DFT results

HSE06 run on monoclinic zirconium(IV) oxide (space group P21/c), C dopant on an O site, 3-fold Zr-coordinated O site, mean distance 2.09 Å, total magnetic moment 1 μB for q = +5 and 0 μB for q = +4, metastable configuration for q = +4 (remark: it has rearranged away from the named sites; one charge is never the lowest (negative U); such energies were too low in their lab check) finished: vertical emission energy for radiative electron capture at charge state +5 = 1.01 eV, optical ionization energy (vertical) for electron detrapping from charge +4 = 4.37 eV
r²SCAN run on TiSi2 (space group Cmcm), C49 structure, axes a < c < b, in shear on (010) along [001], other stresses relaxed (remark: not checked against measurements) finished: γ_eng at τ_peak = 18.5 %
DD-PBE0 on HSE06 geometries run on zinc-blende SiGe (space group F-43m), Pd on Si's site, an ordered alloy, charge +1, spin 1/2, about C3v symmetry, nucleus: Si with 4 Ge at 2.39 to 2.41 Å, 6.19 Å from the atom with the most spin, mean of 3 alike (remark: sensitive to the k-mesh) finished: ∫(ρ↑ − ρ↓) dV over the atom's Voronoi cell = 0.033 electrons
r²SCAN run on sapphire (aluminum(III) oxide), defect pair of a N dopant on an O site and a Zr dopant on an Al site, defect charge of 0 (remark: such values missed their lab check) finished: initial-state O 1s core-level binding energy shift relative to the pristine crystal for an atom 3.1 Å from the defect center = -0.04 eV, initial-state O 1s core-level binding energy shift relative to the pristine crystal for an atom 3.3 Å from the defect center = -0.31 eV, initial-state O 1s core-level binding energy shift relative to the pristine crystal for an atom 3.4 Å from the defect center = -0.20 eV, initial-state O 1s core-level binding energy shift relative to the pristine crystal for an atom 3.5 Å from the defect center = -0.07 eV, initial-state O 1s core-level binding energy shift relative to the pristine crystal for an atom 3.6 Å from the defect center = 0.18 eV
r²SCAN+rVV10 run on adsorbed Ta monomer on compressively strained Cu(100) (3%, biaxial) (remark: functionals disagree on its spin) finished: ΔE for adatom–surface atom exchange = -1.476 eV
LAK on r²SCAN geometries run on amorphous In-Ga-Zn-O (In:Ga:Zn = 4:1:1), Ga atom (bonded to 4 O; 3.77 Å from the defect) at interstitial H (charge -1; as H on metal; nearest metals In at 1.8 Å, In at 2.1 Å, Zn at 3.0 Å, In at 3.1 Å and In at 3.4 Å) (remark: such values missed their lab check; a learned potential made the glass; usually not the lowest form at this charge) finished: C_Q (e²qQ/h) of ⁷¹Ga = 6.6 MHz
PBEsol ΔSCF on r²SCAN+rVV10 geometries run on (3NH2 + NH3)/AlN(0001) with one adsorbate on each top-layer Al, C atom (in CO2; bonded to 2 O, and to N of the surface) of reacted CO2 (turned into CH2NO2 (with NH2 from the slab, on Al)), at a coverage of 1.00/nm² (remark: its lab check passed, but had no case like this; the slab has an unscreened polarization field; the slab's own field lowers the top's lines by roughly 0.55 eV against the substrate's; other products may be lower; less sure, as electrons probably drifted into a level that the hole pulls down) finished: C 1s core-level binding energy (CLBE, from the surface's pre-adsorption vacuum level, aligned to one measured peak) = 293.26 eV
HISS run on V_O + N near the Al2O3/Al0.25Ga0.75N(0001) interface, 1.1 Å into amorphous Al2O3 from interface 2 (N face, (000-1), of Al0.25Ga0.75N) (remark: one site in one model; a nearby site is lower; a lower state of another sort isn't counted; a lower structure may be missing; not checked against measurements) finished: binding energy with respect to free atomic nitrogen (positive if favorable) for a Fermi level at the Al0.25Ga0.75N valence band edge = 3.08 eV